Simulation summary

formula, space group, system, method, result
RuNiAl2, -, "(110)-oriented slab, approx. thickness 10 Å, Si instead of the outermost Al", DFT (PBEsol), mean distance to the nearest neighbour 2.464 Å; height between the outermost atoms 8.383 Å; distance from a replaced site to the nearest atom of the rest of the film 2.425 Å
NbOBrI, C2, "freestanding sheet, 2-layer-thick film", PBE+D3(BJ), mean distance to the nearest neighbour 2.286 Å; height between the outermost atoms 11.81 Å; mean spacing of the layers 7.217 Å
Sb2SeTe2, R3m, "sheet, 1 layer", PBE+D3(BJ), mean distance to the nearest neighbour 2.947 Å; height between the outermost atoms 7.282 Å; lattice constant a 4.160 Å
ordered GaAs0.2Sb0.8(100), I-4m2, 8.7 Å thin film, DFT (PBE), mean distance to the nearest neighbour 2.621 Å; distance between the film's outermost nuclei 7.535 Å; shortest distance between two atoms 2.466 Å
Ge4Te3SSe4, -, sheet, DFT (PBE), mean distance to the nearest neighbour 2.586 Å; height between the outermost atoms 3.606 Å; lattice constant a 7.270 Å; lattice constant b 12.94 Å; mean distance from S to its 3 nearest neighbours 2.461 Å; mean distance from Te to its 3 nearest neighbours 2.816 Å
TiAs(11-20), P63/mmc, 9.1 Å thin film, DFT (PBE), mean distance to the nearest neighbour 2.500 Å; distance between the film's outermost nuclei 7.792 Å; shortest distance between two atoms 2.442 Å
Ti2CN(110), P4/mmm, 10.6 Å thin film, DFT (PBEsol), mean distance to the nearest neighbour 2.063 Å; distance between the film's outermost nuclei 8.621 Å; shortest distance between two atoms 1.989 Å
MnP-type NiSi(001), Pnma, 5.6 Å thin film, DFT (PBE), mean distance to the nearest neighbour 2.257 Å; distance between the film's outermost nuclei 4.211 Å; shortest distance between two atoms 2.242 Å
ThPdSn(110), F-43m, 11.9 Å thin film, DFT (r2SCAN), mean distance to the nearest neighbour 2.830 Å; distance between the film's outermost nuclei 9.655 Å; shortest distance between two atoms 2.743 Å
LaScO3, P63/mmc, "(10-10) surface, 6.5 Å film", DFT (PBEsol), mean distance to the nearest neighbour 2.087 Å; distance between the film's outermost nuclei 5.270 Å; shortest distance between two atoms 1.960 Å
gamma-TeO2(001), -, 13.2 Å thin film, DFT (PBE), mean distance to the nearest neighbour 1.889 Å; distance between the film's outermost nuclei 12.97 Å; shortest distance between two atoms 1.815 Å
ordered Hg0.2Mg0.8Te(100), I-4, 15.3 Å thin film, DFT (r2SCAN), mean distance to the nearest neighbour 2.734 Å; distance between the film's outermost nuclei 15.49 Å; shortest distance between two atoms 2.643 Å